Calculated properties

r2SCAN with spin–orbit coupling run on Fe8Co2Ga (C2/m) finished: magnetic anisotropy constant = 0.068 MJ/m³, magnetic anisotropy energy = 0.0055 meV per magnetic atom